- cubic RhH₂ in Fm3̄m, #225: r2SCANh V/N 7 Å3/atom
- CrPS in Pmn21: r²SCAN V/N 17 Å3/atom